Within r2SCAN, Ti3O5 (space group Cmcm) is found to have a bulk modulus of 195 GPa.